formula; space group; functional; result
Ba2Ag(BO3)2; C2/m; DFT (r2SCAN); "square root of the a-axis mean-square displacement of B at 298 K 0.112 Å; rms vibrational amplitude of B in the b direction at 298 K 0.078 Å; rms thermal displacement of B atoms parallel to c at 298 K 0.093 Å; square root of the a-axis mean-square displacement of O at 298 K 0.127 Å; rms vibrational amplitude of O in the b direction at 298 K 0.093 Å; rms thermal displacement of O atoms parallel to c at 298 K 0.120 Å"
Li4Ca(BO3)2; Pnnm; DFT (r2SCAN); "square root of the a-axis mean-square displacement of Li at 298 K 0.120 Å; rms vibrational amplitude of Li in the b direction at 298 K 0.112 Å; rms thermal displacement of Li atoms parallel to c at 298 K 0.113 Å; square root of the a-axis mean-square displacement of Ca at 298 K 0.081 Å; rms vibrational amplitude of Ca in the b direction at 298 K 0.094 Å; rms thermal displacement of Ca atoms parallel to c at 298 K 0.077 Å"
CdSO4·H2O; P21/c; DFT (r2SCAN); "square root of the a-axis mean-square displacement of Cd at 298 K 0.100 Å; rms vibrational amplitude of Cd in the b direction at 298 K 0.113 Å; rms thermal displacement of Cd atoms parallel to c at 298 K 0.114 Å; square root of the a-axis mean-square displacement of H at 298 K 0.158 Å; rms vibrational amplitude of H in the b direction at 298 K 0.160 Å; rms thermal displacement of H atoms parallel to c at 298 K 0.180 Å"
Ba2SrCaS4; P2/m; r²SCAN+rVV10; "square root of the a-axis mean-square displacement of Ba at 298 K 0.094 Å; rms vibrational amplitude of Ba in the b direction at 298 K 0.092 Å; rms thermal displacement of Ba atoms parallel to c at 298 K 0.096 Å; square root of the a-axis mean-square displacement of Sr at 298 K 0.094 Å; rms vibrational amplitude of Sr in the b direction at 298 K 0.090 Å; rms thermal displacement of Sr atoms parallel to c at 298 K 0.090 Å"